Computed values

compound; functional; minimum atom–atom distance between film and substrate [Å]; interfacial dipole energy [eV]
P4/mmm BaNb4O6(001)/P4/nmm LaSF(001) interface; r²SCAN+rVV10; 2.61; -1.63
P63/mmc Ti(0001)/F-43m GaP(111)B interface; r²SCAN+rVV10; 2.44; -0.74
Fm-3m Pd(100)/Pa-3 MgTe2(100) interface; r²SCAN+rVV10; 2.50; 0.21
P42/mnm TaO2(100)/P63/m Sr3GaN3(0001) interface; r²SCAN+rVV10; 1.81; 2.20